DFT results

When a defect pair of a W dopant on a Hf site and a C dopant on an O site (W_Hf–C_O) in ordered Hf0.5Zr0.5O2 (space group Pc) (polar orthorhombic phase, Hf and Zr in alternate (001) planes, charge -1, spin 1/2, on the O site with 1 Hf and 2 Zr at a mean 2.11 Å, about C1 symmetry, nucleus: Zr with 7 O at 2.04 to 2.24 Å, 3.41 Å from the atom with the most spin) is calculated with HSE06 (remark: hardly checked against measurements for such a metal; the isotropic part is numerically unsure by about 3 MHz; the isotropic part lacks core polarization), the ⁹¹Zr hyperfine interaction tensor eigenvalue closest to zero is -12.2 MHz, the intermediate-magnitude principal value of the ⁹¹Zr hyperfine tensor is -13.7 MHz and the A(⁹¹Zr) principal value (largest in magnitude) is -14.4 MHz.
We ran ωB97M-V/SMD//B3LYP-D4 on the TS3 structure for aqueous F⁻ cleavage of the Si-Ge bond of the SiGe cluster model Si(GeH3)(OH)2-GeH3 (1 further explicit water, etchant at 1 mol/L, associative path; at this point: H transfer) and found that its intrinsic atomic orbital (IAO) charge on the Si center is 1.62 e and its IAO charge q(Ge) of the leaving atom is -0.07 e.
We ran RPBE ΔSCF on r2SCAN+rVV10 geometries on a C atom (bonded to 3 H and N; one of 3 alike) of intact adsorbed AlH3(NMe3) on bare Cu(111) (coverage 1.14 per nm²) (remark: its lab check passed, but had no case like this; at best metastable, as a reacted form is lower; the hole is probably overscreened in this small cell; a charge-transfer final state, so the main line may lie higher) and found that its C 1s core-level binding energy (CLBE, Fermi-level reference, aligned to one measured peak) is 287.12 eV.
We ran LAK ΔSCF on r2SCAN geometries on a Ga atom (neighbours O at 1.82, 1.82, 1.84 and 1.93 Å; nearest metal Zn at 2.82 Å; 3.68 Å from the defect) at an O vacancy (charge +2; the missing O was bonded to 1 In, 1 Ga and 2 Zn; nearest metals Ga at 2.0 Å, Zn at 2.1 Å, Zn at 2.5 Å, In at 2.7 Å and Ga at 3.5 Å) in amorphous In-Ga-Zn-O (In:Ga:Zn = 1:3:2) (remark: not checked against measurements; a learned potential made the glass; includes a lasting rearrangement of the glass; without the cell's charged background, about 0.2 eV higher per unit of positive charge) and found that its core-electron binding energy shift ΔCEBE of Ga 2p from the Ga mean in the defect-free film is 0.19 eV.
When CH3C(CH)OH adsorbed on the Al/Ru termination of RuAl(110) is calculated with r2SCAN+rVV10//rev-vdW-DF2 (remark: the same calculation in rev-vdW-DF2 missed its lab check; the slab's lower magnetic state isn't used), the formation energy relative to CH4(g), H2O(g) and H2(g) is 2.40 eV.
We ran transition-state theory on r2SCAN+rVV10 on a single Se atom interacting with a perfect free-standing monolayer of 1H-WS2 (remark: not checked against measurements; bonds of the sheet break open; new bonds form within the sheet; the atom probably desorbs more easily than it passes; rough, by a factor of ten or more; no tunnelling) and found that its log₁₀(k/s⁻¹) for through-sheet barrier crossing from the landing site at 25 °C is -116.4, its log₁₀ of the TST pre-exponential factor in s⁻¹ for through-sheet crossing from the landing site, 25 °C is 11.6, its log₁₀(k/s⁻¹) for through-sheet barrier crossing from the landing site at 400 °C is -45.1 and its log₁₀ of the TST pre-exponential factor in s⁻¹ for through-sheet crossing from the landing site, 400 °C is 11.6.
We ran TASK on r2SCAN geometries on tantalum-doped P6₃mc ZnO with 1.39% substitution on the zinc sublattice (5.9×10²⁰ dopant atoms/cm³) (neutral impurities periodically arranged on sites of 3m symmetry, undoped crystal's r2SCAN cell dimensions, no spin-orbit interaction) (remark: the same calculation in HSE06 missed its lab check; another form is close in energy, and other methods may prefer it) and found that its E_F relative to the VB edge is 2.977 eV, its shift of the absorption edge to higher energy is 1.004 eV, its electron optical mass is 0.443 m₀ and its bare free-carrier plasmon energy is 1.35 eV.
We ran r2SCAN ΔSCF on r2SCAN+rVV10 geometries on a surface Ru atom (bonded to 9 Ru, and to W of the adsorbate; 1.3 Å below the adsorbate-free surface's top heavy atom) beside reacted WCl6 (split into Cl4W (on O and Ru) and 2 × Cl (on Ru)) on (0001) face of ruthenium with 25% of its hcp hollows filled by oxygen in a 2×2 superstructure (adsorption density 0.99 nm⁻²) (remark: its lab check passed, but had no case like this; other products may be lower) and found that its Ru 3d5/2 core-level binding energy (CLBE, Fermi-level reference, aligned to one measured peak) is 279.82 eV, its ΔE_B(Ru 3d5/2) relative to the substrate line is -0.17 eV, its Ru 3d5/2 CLS in the initial-state approximation, relative to the substrate peak is -0.21 eV and its final-state contribution to the Ru 3d5/2 core-level shift relative to the substrate peak is 0.04 eV.
We ran r2SCAN with semicore states on an O atom (bonded to 4 In at 2.09 to 2.22 Å) in In2O3 in the amorphous phase (defect-free, melt-quenched sample 5) (remark: such values missed their lab check; a learned potential made the glass) and found that its ¹⁷O NMR quadrupolar coupling parameter C_Q is -0.87 MHz.
When Ni substitution at W paired with a neighbouring H adatom, free-standing 2D 2H-WSe2 is calculated with HSE06 (remark: such sites, shapes and spins missed their lab check), the nearest-neighbour Ni–Se distance in charge state 0 is 2.31 Å, the atomic charge of Ni by Bader partitioning, total charge 0 is 0.32 e, the nearest-neighbour H–Se distance in charge state 0 is 1.48 Å, the Δz of H above the outermost atomic plane (q = 0) is 1.19 Å, the atomic charge of H by Bader partitioning, total charge 0 is -0.10 e and the total spin magnetisation (q = -1) is 0.0 Bohr magnetons.
We ran r2SCAN molecular dynamics on one impact of a neutral 35 eV Ar atom on bare W(110) (incident along the normal, aimed at a point 0.1 Å from the middle of the widest gap between the top atoms, on a line that passes 1.57 Å from W at the top and 1.73 Å from W at the top, slab at 0 K, depths below the host's highest atom, negative above it) (remark: one trajectory, not a mean) and found that its projectile kinetic energy at 1 fs is 35.02 eV, its projectile kinetic energy at 6 fs is 34.93 eV, its projectile kinetic energy at 11 fs is 34.49 eV, its projectile kinetic energy at 16.1 fs is 33.09 eV, its projectile kinetic energy at 21.3 fs is 29.24 eV and its projectile kinetic energy at 27.2 fs is 18.23 eV.
When SiH3 adsorbed on a silicon-terminated TaSi2(10-12) slab precovered with 15.7 fluorine atoms per nm² (periodic surface cell of 1.53 square nanometres) is calculated with rev-vdW-DF2 (remark: the surface itself rearranges; the layer rearranges into a lower form than its reference; the layer has a lower arrangement that the search missed; the search may have missed a lower arrangement of the layer; may include a further rebuilding of the surface), the net Bader charge of the adsorbate is 0.30 e, the work function change upon adsorption, ΔΦ is -0.18 eV and the highest harmonic vibrational frequency of the adsorbate is 2213 cm-1.